Simulation summary

crystal & symmetry & functional & remark & result \\
\hline
TlAg$_2$ICl$_6$ & P1 & r²SCAN+rVV10 & - & cell volume per atom 27 Å³/atom \\
Ta$_2$CoP & Amm2 & r²SCAN & - & density of states at the Fermi level with spin-orbit coupling 0.81 per eV per atom; cohesive energy per atom with spin-orbit coupling (SOC) 6.36 eV per atom \\
ZrRhCu2 & I4/mmm & r²SCAN & - & E$_{form}$ -0.4 eV per atom \\
Sc$_9$Mg$_5$Ni$_4$ & P4/mmm & r²SCAN & - & nearest-neighbour Sc–Ni distance 2.55 Å; minimum Mg–Mg interatomic distance 2.99 Å; nearest-neighbour Sc–Mg distance 3.11 Å \\
SrTiSn$_3$ & P6$_3$/mmc & r²SCAN & - & per-atom electron population of the occupied Ti(3d) states 3.0; mean energy of the filled titanium 3d states measured from the Fermi level -1.15 eV; per-atom electron population of the occupied Sn(5s) states 1.5; mean energy of the filled tin 5s states measured from the Fermi level -7.13 eV; per-atom electron population of the occupied Sn(5p) states 3.0; mean energy of the filled tin 5p states measured from the Fermi level -2.11 eV \\
C$_{28}$H$_{20}$Fe$_2$N$_4$O$_{20}$Sr & P$\bar{1}$ & HSE06 & - & theoretical bandgap energy 3.5 eV \\
Ag$_2$NiO$_2$ & C2/m & r²SCAN & - & L* value 65; CIELAB a* 0.00; CIELAB yellow-blue coordinate b* 3; chroma in the CIE L*a*b* colour space 3 \\
HfZrPd2 & Amm2 & r²SCAN & - & absorptive part of the interband relative permittivity at 3 eV 10; absorptive part of the interband relative permittivity at 5 eV 9.7 \\
BaY$_2$PdSe$_4$ & Cmcm & r²SCAN+rVV10 & - & effective mass of electrons along the crystallographic a axis 0.37 mₑ; b-axis electron effective mass 1.3 mₑ; effective mass of electrons along the crystallographic c axis 2.0 mₑ \\
Sr$_6$Ru$_3$O$_{14}$ & P3 & r²SCAN & - & stiffness coefficient c$_{15}$ 3.8 GPa \\
GdCuAl$_3$ & I4mm & r²SCAN & - & mean Bader charge on gadolinium atoms 1.45 e; mean Bader charge on copper atoms -2.52 e; mean Bader charge on aluminum atoms 0.36 e \\
NbS$_3$ & P2$_1$/c & r²SCAN+rVV10 & - & B$_0$ 47 GPa \\
Au2NdSi2 & I4/mmm & r²SCAN & 4f levels left out & theoretical band gap including spin-orbit coupling 0.00 eV \\
Zn$_2$OsCl$_8$ & P$\bar{1}$ & r²SCAN+rVV10 & - & cohesive energy per atom with spin-orbit coupling (SOC) 3.05 eV per atom \\
Sr2Rh2CuGe3 & Amm2 & r²SCAN & - & L* value 76; CIELAB a* -1; CIELAB yellow-blue coordinate b* 10; chroma in the CIE L*a*b* colour space 10 \\
Li3Tl(NO3)4 & R32 & HSE06 & - & theoretical bandgap energy 4.5 eV \\
Co$_2$Nb$_2$O$_7$ & C2/m & r²SCAN+U & - & per-atom electron population of the occupied Co(3d) states 7.1; centre of gravity of the occupied Co 3d states with respect to the top of the valence band -2.61 eV; per-atom electron population of the occupied Nb(4d) states 2.6; centre of gravity of the occupied Nb 4d states with respect to the top of the valence band -4.30 eV; per-atom electron population of the occupied O(2p) states 4.9; centre of gravity of the occupied O 2p states with respect to the top of the valence band -3.12 eV \\
RbAuTe & P6$_3$/mmc & HSE06 & - & theoretical bandgap energy 0.0 eV \\
K$_2$ScP$_2$S$_7$ & P$\bar{1}$ & r²SCAN+rVV10 & - & mean Bader charge on potassium atoms 0.85 e; mean Bader charge on scandium atoms 1.88 e; mean Bader charge on phosphorus atoms 1.53 e; mean Bader charge on sulfur atoms -0.95 e \\
TlBa$_4$Bi$_3$O$_{12}$ & C2/m & HSE06 & - & theoretical bandgap energy 0.0 eV \\
MgNiCo2O6 & P-1 & r²SCAN+U & - & electron m* at 7° relative to the a axis 5.7 mₑ; m$_e$* at 16° from [011] 11 mₑ; m$_e$* at 17° from [01$\bar{1}$] 22 mₑ \\
Y$_2$ScCrS$_6$ & P2$_1$/c & r²SCAN & - & net magnetic moment μ 0.0 μB/atom \\
Fr$_2$Hf(BO$_3$)$_2$ & R$\bar{3}$m & r²SCAN with spin–orbit coupling & - & hole-band spin splitting 0.00 meV; valence-band spin-splitting coefficient α 0.00 eV Å; spin splitting of the conduction band 0.00 meV; spin-splitting strength α in the conduction band 0.00 eV Å \\
CsCaHfF$_7$ & Cmcm & r²SCAN & - & energy above hull (E$_{hull}$) 0.0 meV atom⁻¹; E$_{coh}$ per atom 5.52 eV per atom; volumetric mass density 4.78 g/cc; formation energy with SOC -3.988 eV per atom \\